Calculated properties

YMnAs2 [P4/nmm, no. 129]; PBE; magnetization M: 0.5 μ_B/atom
ordered FeSe0.5Te0.5 [Pmmn, no. 59], (100) facet, d_slab = 3.9 Å; LDA; magnetization M: 0.5 μ_B/atom
CoNiIn2 [P4/mmm, no. 123], (110) facet, d_slab = 4.4 Å; PBEsol; magnetization M: 0.3 μ_B/atom
HoScSb2 [R-3m, no. 166]; PBEsol; magnetization M: 0.9 μ_B/atom
NiClI [R3m, no. 160], sheet, 1 monolayer; PBE+D3(BJ); magnetization M: 0.7 μ_B/atom
Fe3Co2Ni [P2/m, no. 10]; PBEsol; magnetization M: 2.0 μ_B/atom
orthorhombic CrB, (001) facet, d_slab = 4.3 Å; LDA; magnetization M: 0.3 μ_B/atom
CoRhAl [P3m1, no. 156], (11-20) facet, d_slab = 6.7 Å; revPBE; magnetization M: 0.5 μ_B/atom
FeNiB [Fmmm, no. 69]; WC; magnetization M: 0.5 μ_B/atom
B2 CoFe [Pm-3m, no. 221], (110) facet, d_slab = 15.8 Å; LDA; magnetization M: 2.2 μ_B/atom
LiCrPBr [P3m1], (11-20) surface, 5.3 Å film; HSEsol; magnetization M: 0.8 μ_B/atom
β-Co, (111) facet, d_slab = 22.0 Å; LDA (VWN); magnetization M: 1.6 μ_B/atom